* dissociation step cyclo[CH(O)CHCHCHCHCH]_ads → C6H6_ads + O_ads on the Ir(100) slab: optB88-vdW//rev-vdW-DF2 (remark: not checked against measurements) ΔE of reaction with adsorbates at infinite separation -1.18 eV
* reaction Rh(hfac)(CO)2* → Rh(CF3C(O)CC(CF3)O)(CO)2* + H* on Rh(100), hfac: hexafluoroacetylacetonate: r2SCAN+rVV10//rev-vdW-DF2 (remark: this method puts whole depositions too far uphill) ΔE of reaction with adsorbates at infinite separation 0.29 eV
* SiO2(101) surface in the α-cristobalite phase with a silanol number of 4.9 OH/nm² (single silanols), etch step (*O)SiF3 + HCl(g) + H2O(g) → *OH + H2O(g) + SiClF3(g) (HCl breaking the last Si-O back bond, with H2O as the proton's relay; once the site has reacted with 2 HF), 1.63 nm² supercell: r2SCAN+rVV10 (remark: not checked against measurements) E_rxn (non-interacting products minus non-interacting reactants) 0.51 eV, overall reaction energy at the best site identified (reactants and products both separated) 0.36 eV, relative energy of the adsorbed product state (separated reactants = 0) -0.40 eV, combined desorption energy of the two volatile products 0.91 eV
* surface step SiBrCH3* → CH3* + SiBr* on silicon/titanium-terminated C54-TiSi2(131), cell axes a < b < c: RPBE//rev-vdW-DF2 (remark: not checked against measurements) ΔE of reaction with adsorbates at infinite separation 0.69 eV